DFT results

compound; symmetry; system; method; remark; result
LiMnSe2; P-3m1, no. 164; (10-12)-oriented surface; r2SCAN meta-GGA; -; surface formation energy 0.33 J m-2
β-GeS2; P21/c, no. 14; (001)-oriented surface; r²SCAN+rVV10; -; ionization energy 6.73 eV
CuHg2Ga; I4/mcm; -; r2SCAN meta-GGA; -; net magnetization 0.00 μ_B/atom
CrNb4V2SiO20; Pm, no. 6; (010)-oriented surface; r²SCAN+rVV10; a learned potential puts a cut that couldn't be used 0.21 J/m² lower; "electron affinity at the semilocal level 6.81 eV; semilocal IP 8.65 eV"
Be9Zn3As4Te6; C222, no. 21; (041)-oriented surface; r2SCAN meta-GGA; -; surface formation energy 0.52 J m-2
BaZrTeO6; P312, no. 149; -; r2SCAN meta-GGA; -; net magnetization 0.00 μ_B/atom
TiSi2O6; P43212; -; r2SCAN meta-GGA; -; net magnetization 0.00 μ_B/atom
LaMg8; I4/mmm, no. 139; (001)-oriented surface; r2SCAN meta-GGA; -; work function φ 3.49 eV
Bi3Sb; R-3m, no. 166; -; r²SCAN+D4; -; "density 8.88 g/cm³; decomposition energy (negative if stable) 9 meV/atom; Fermi-level density of states 0.08 per eV per atom"
Na18PtV5Cl36; P2; -; HSE06 hybrid DFT; -; V/N 25.7 A^3/atom
SrCd2As2; P-3m1; -; r2SCAN meta-GGA; -; bulk modulus B_0 53 GPa
ScBO3; Pnma, no. 62; -; HSE06 hybrid DFT; -; theoretical energy band gap 5.99 eV